{"compound": "H-covered In₀.₅Ga₀.₅P(001), 2×2 reconstructed", "system": "reaction Zn(CH3)2(g) + H* → ZnCH3* + CH4(g) (exchange with a surface group; the molecule's C atom bonds to the surface group's H atom, and the rest of the molecule stays on the surface) at a surface P atom, one hydrogen atom per dimer, 1.28 nm² surface cell", "method": "RPBE//r2SCAN+rVV10", "remark": "not checked against measurements; one random arrangement of the alloy", "E_ads of the unreacted molecule (negative = bound) [eV]": 0.29, "E(separated products) − E(separated reactants) [eV]": -0.94, "pre-desorption reaction energy, from separated reactants to adsorbed products [eV]": -0.71, "desorption energy of the gaseous product [eV]": -0.23}
{"compound": "otherwise H-covered 4H-SiC(000-1) with bilayer steps", "system": "reaction GeH4(g) → GeH3* + H* (dissociative adsorption) at two neighbouring atoms of a step's edge (bare Si and bare Si), 2.62 nm² cell", "method": "RPBE//r2SCAN+rVV10", "remark": "not checked against measurements; a structure isn't fully relaxed; its electronic state is in doubt", "E_ads of the unreacted molecule (negative = bound) [eV]": 0.09, "reaction energy from separated reactants to product [eV]": -2.43}